Simulation summary

At the HSE level, the (010) surface plane of SrSiO3 (strontium metasilicate) (No. 19) (outermost layer O, subsurface O, from the bulk band edges) shows an ionization potential of 8.86 eV.
At the r²SCAN level, the (101) surface of SrCu2(BO3)2 (I-42m) (ending in CuO2 over O, from the bulk band edges) shows an ionization potential of 5.19 eV.
According to r²SCAN, the (110) surface plane of AgF5Si (No. 15) (outermost layer F, subsurface F, from the bulk band edges) has an ionization potential of 8.64 eV.
According to r²SCAN, the (001) surface plane of weberite-type Ag2AlF7Zn (outermost layer F, subsurface 2 F, from the bulk band edges) has an ionization potential of 7.06 eV.
At the HSE level, the (01-120) surface plane of CdIn4P4S (No. 160) (outermost layer CdIn4P4S, subsurface CdIn4P4S, from the bulk band edges) shows an ionization potential of 5.51 eV.
When CsCl (Pm-3m) is measured, the ionisation energy is 7.71 eV (photoelectric threshold). According to r2SCAN+rVV10, the (321) surface of alpha-CsCl (Pm-3m) (ending in half a plane of CsCl over CsCl, from the bulk band edges) has an ionization potential of 5.99 eV.
According to HSE, the (010) surface plane of Ga2S3 (gallium(III) sulfide) (No. 44) (outermost layer GaS, subsurface S, from the bulk band edges) has an ionization potential of 6.80 eV.
At the HSE level, the (103) surface of Cu2CdGeS4 (I-42m) (ending in Cu over S, from the bulk band edges) shows an ionization potential of 5.81 eV.
At the HSE level, the (100) surface plane of Ag2S2Se2SiSr (No. 5) (outermost layer Ag, subsurface SeS, from the bulk band edges) shows an ionization potential of 4.91 eV.
According to HSE, the (101) surface plane of BiCuLa2S5 (No. 62) (outermost layer half a plane of S, subsurface S, from the bulk band edges) has an ionization potential of 6.24 eV.
At the HSE level, the (10-14) surface plane of MgHfO3 (magnesium hafnate) (No. 148) (outermost layer half a plane of O, subsurface 2 O and MgHf, from the bulk band edges) shows an ionization potential of 8.38 eV.
According to r²SCAN, the (010) surface plane of GdP5 (No. 11) (outermost layer half a plane of GdP, subsurface P, from the bulk band edges) has an ionization potential of 4.68 eV.
At the r2SCAN+rVV10 level, the (001) surface plane of AsMg2P3Sn2 (No. 5) (outermost layer half a plane of As, subsurface Mg, from the bulk band edges) shows an ionization potential of 4.90 eV.
At the HSE level, the (001) surface of Ca2MgWO6 (P21/c) (ending in 2 O over MgW, from the bulk band edges) shows an ionization potential of 7.65 eV.
According to HSE, the (110) surface plane of As4CdSn2Zn (No. 82) (outermost layer ZnSnAs2, subsurface As, from the bulk band edges) has an ionization potential of 5.25 eV.
According to r2SCAN+U+rVV10, the (10-1) surface plane of Cl7Mo2N (No. 2) (outermost layer half a plane of N, subsurface 2 Cl, 2 Cl, MoCl2, Mo, 2 Cl, Mo, MoCl2, 2 Cl, 2 Cl, 2 N, 2 Cl, 2 Cl, MoCl2 and Mo, from the bulk band edges) has an ionization potential of 7.40 eV.
At the HSE level, the (110) surface plane of wurtzite-derived zinc silicon nitride (outermost layer ZnN, subsurface Zn, from the bulk band edges) shows an ionization potential of 7.29 eV.
According to HSE, the (010) surface plane of Bi2CrInO6 (No. 14) (outermost layer O, subsurface O and BiO, from the bulk band edges) has an ionization potential of 6.00 eV.
According to r²SCAN, the (001) surface plane of Ba4O15Sn5Sr (No. 123) (outermost layer SnO2, subsurface SrO, from the bulk band edges) has an ionization potential of 5.64 eV.
According to HSE, the (001) surface plane of O7TaY3 (No. 63) (outermost layer 2 O, subsurface YTa, from the bulk band edges) has an ionization potential of 6.72 eV.
According to r2SCAN+rVV10, the (100) surface plane of orthorhombic lead bromide (outermost layer Br, subsurface Br and Pb, from the bulk band edges) has an ionization potential of 7.36 eV.
According to r²SCAN, the (010) surface plane of O5SSn (No. 15) (outermost layer 2 O, subsurface S, 2 O, O and 2 Sn, from the bulk band edges) has an ionization potential of 11.10 eV.
According to r2SCAN+rVV10, the (010) surface plane of Cu(OH)F (copper hydroxyfluoride) (No. 14) (outermost layer OH, subsurface CuF, from the bulk band edges) has an ionization potential of 6.42 eV.
According to r²SCAN, the (01-1) surface plane of Ba3O11Te4 (No. 2) (outermost layer O, subsurface O, half a plane of O, Te and Te, from the bulk band edges) has an ionization potential of 6.05 eV.
According to r²SCAN, the (10-11) surface plane of Cd2HgO3 (No. 166) (outermost layer half a plane of O, subsurface Cd, from the bulk band edges) has an ionization potential of 5.65 eV.
At the HSE level, the (111) surface plane of cubic potassium hexafluorosilicate (outermost layer K, subsurface 3 F, from the bulk band edges) shows an ionization potential of 9.48 eV.
At the HSE level, the (111) surface plane of CdCu2S3SiTe (No. 8) (outermost layer Cu, subsurface S, from the bulk band edges) shows an ionization potential of 5.81 eV.
At the HSE level, the (001) surface plane of CdMgO4Zn2 (No. 121) (outermost layer half a plane of Zn, subsurface 2 O, from the bulk band edges) shows an ionization potential of 6.43 eV.
At the HSE level, the (010) surface of MgZnS2 (Pna21) (ending in MgZnS2 over MgZnS2, pattern: 1 of 2 that end so, from the bulk band edges) shows an ionization potential of 7.01 eV.
According to HSE, the (001) surface plane of ErLaS3 (No. 11) (outermost layer S, subsurface Er, from the bulk band edges) (remark: 4f levels left out) has an ionization potential of 5.65 eV.
According to r2SCAN+U, the (001) surface plane of orthorhombic dysprosium orthoferrite (outermost layer O, subsurface 2 O and Dy, from the bulk band edges) (remark: 4f levels left out) has an ionization potential of 5.46 eV.
According to r2SCAN+rVV10, the (011) surface plane of C16H14FeN6S4 (No. 2) (outermost layer S, subsurface C, H, HS, H, N, C, C2H, H, N and C4H, from the bulk band edges) has an ionization potential of 4.47 eV.